Calculated properties

Within DFT (r2SCAN), NaBeAs [P63/mmc] is found to have a centroid of the Na-projected phonon DOS of 150 cm⁻¹, a centroid of the Be-projected phonon DOS of 480 cm⁻¹ and a centroid of the As-projected phonon DOS of 157 cm⁻¹.
CoBa2Si2O7 [P-421m] was studied in r²SCAN+U, where its centroid of the Ba-projected phonon DOS equals 104 cm⁻¹, its centroid of the Co-projected phonon DOS equals 205 cm⁻¹, its centroid of the Si-projected phonon DOS equals 581 cm⁻¹ and its centroid of the O-projected phonon DOS equals 463 cm⁻¹.
Within DFT (r2SCAN), Ac2SrH4S2 [I4/mmm] is found to have a centroid of the Sr-projected phonon DOS of 114 cm⁻¹, a centroid of the Ac-projected phonon DOS of 92 cm⁻¹, a centroid of the H-projected phonon DOS of 804 cm⁻¹ and a centroid of the S-projected phonon DOS of 212 cm⁻¹.
AlPtMnTi [F-43m] was studied in DFT (r2SCAN), where its centroid of the Ti-projected phonon DOS equals 270 cm⁻¹, its centroid of the Mn-projected phonon DOS equals 236 cm⁻¹, its centroid of the Pt-projected phonon DOS equals 134 cm⁻¹ and its centroid of the Al-projected phonon DOS equals 313 cm⁻¹.
Within DFT (r2SCAN), Ga7AlP8 [F-43m] is found to have a centroid of the Ga-projected phonon DOS of 180 cm⁻¹, a centroid of the Al-projected phonon DOS of 319 cm⁻¹ and a centroid of the P-projected phonon DOS of 319 cm⁻¹.
Within r²SCAN+rVV10, NH8F5 [I41/a] is found to have a centroid of the N-projected phonon DOS of 644 cm⁻¹, a centroid of the H-projected phonon DOS of 1670 cm⁻¹ and a centroid of the F-projected phonon DOS of 228 cm⁻¹.
Within r²SCAN+U, CoMgP4O12 [C2/c] is found to have a centroid of the Mg-projected phonon DOS of 312 cm⁻¹, a centroid of the Co-projected phonon DOS of 211 cm⁻¹, a centroid of the P-projected phonon DOS of 645 cm⁻¹ and a centroid of the O-projected phonon DOS of 537 cm⁻¹.
Within DFT (r2SCAN), RbBe2P3O10 [C2/c] is found to have a centroid of the Rb-projected phonon DOS of 68 cm⁻¹, a centroid of the Be-projected phonon DOS of 661 cm⁻¹, a centroid of the P-projected phonon DOS of 652 cm⁻¹ and a centroid of the O-projected phonon DOS of 549 cm⁻¹.
Within r²SCAN+U, TiInF6 [P-1] is found to have a centroid of the In-projected phonon DOS of 181 cm⁻¹, a centroid of the Ti-projected phonon DOS of 320 cm⁻¹ and a centroid of the F-projected phonon DOS of 280 cm⁻¹.
Within r²SCAN+rVV10, Zr2MgK2Se6 [C2/m] is found to have a centroid of the K-projected phonon DOS of 119 cm⁻¹, a centroid of the Mg-projected phonon DOS of 196 cm⁻¹, a centroid of the Zr-projected phonon DOS of 144 cm⁻¹ and a centroid of the Se-projected phonon DOS of 138 cm⁻¹.
ZnGa2Se2S2 [C2] was studied in DFT (r2SCAN), where its centroid of the Zn-projected phonon DOS equals 144 cm⁻¹, its centroid of the Ga-projected phonon DOS equals 181 cm⁻¹, its centroid of the Se-projected phonon DOS equals 159 cm⁻¹ and its centroid of the S-projected phonon DOS equals 262 cm⁻¹.
Within DFT (r2SCAN), Ti8CN7 [Fm-3m] is found to have a centroid of the Ti-projected phonon DOS of 265 cm⁻¹, a centroid of the C-projected phonon DOS of 642 cm⁻¹ and a centroid of the N-projected phonon DOS of 530 cm⁻¹.
Within r²SCAN+rVV10, AuAsS [Pca21] is found to have a centroid of the Au-projected phonon DOS of 103 cm⁻¹, a centroid of the As-projected phonon DOS of 181 cm⁻¹ and a centroid of the S-projected phonon DOS of 269 cm⁻¹.
Within r²SCAN+U, Na3CrCl6 [P-31c] is found to have a centroid of the Na-projected phonon DOS of 152 cm⁻¹, a centroid of the Cr-projected phonon DOS of 243 cm⁻¹ and a centroid of the Cl-projected phonon DOS of 166 cm⁻¹.
Within DFT (r2SCAN), Sr6GaRu2O12 [C2/m] is found to have a centroid of the Sr-projected phonon DOS of 136 cm⁻¹, a centroid of the Ga-projected phonon DOS of 230 cm⁻¹, a centroid of the Ru-projected phonon DOS of 266 cm⁻¹ and a centroid of the O-projected phonon DOS of 369 cm⁻¹.
Mg2BiNa3O6 [C2/m] was studied in DFT (r2SCAN), where its centroid of the Na-projected phonon DOS equals 219 cm⁻¹, its centroid of the Bi-projected phonon DOS equals 164 cm⁻¹, its centroid of the Mg-projected phonon DOS equals 316 cm⁻¹ and its centroid of the O-projected phonon DOS equals 407 cm⁻¹.